Calculated properties

According to AMSET without the carriers' screening of phonons (r2SCAN's bands fitted to HSE06's, with spin-orbit coupling), Ag₃Sn₂Si₃P₆ (space group I-43m) (temperature: 900, bands: hse06, carriers: holes, doping: 19) has a share of polar phonons in the pure crystal's scattering of holes at 900 K of 68 %, a rate at which polar phonons scatter holes in the pure crystal at 900 K of 40.7 per ps, a conductivity with 10¹⁹ holes per cm³ at 900 K by AMSET of 211 S/cm and a Seebeck coefficient with 10¹⁹ holes per cm³ at 900 K by AMSET of 102 μV/K.